HSE06 predicts that Ti_In point defect close to the interface of amorphous HfO$_2$ on amorphous In$_2$O$_3$ (3.0 Å into the a-In$_2$O$_3$ from interface 1) (remark: one site in one model; the glass itself may hold the carrier; this method missed its lab check) has a transition level above valence band of amorphous In2O3 (+3/+1) of 1.43 eV.